DFT results

r²SCAN gives interstitial hydrogen close to the interface of a HfO2/SiO2 bilayer on (001)-oriented Si0.75Ge0.25 biaxially strained to the Si lattice constant (interface 1 (upper Si0.75Ge0.25(001) against SiO2) + 1.3 Å into a-SiO2, 1 Si bonds at charge +1, 1 Si bonds at charge -1) (remark: one site in one model; one charge is only metastable; its rebonding leaves an atom further out short of a bond; the same calculation in HSE06 missed its lab check) a transition level above valence band of Si0.75Ge0.25 (0/-1) of -0.28 eV.